Computed values

r2SCAN gives strontium substituting for lanthanum complexed with strontium substituting for lanthanum in rhombohedral lanthanum aluminate (charge 0, atom: Sr with 12 O at 2.37 to 3.07 Å, part of the defect) a Sr Bader charge q (ground state) of 1.60 e.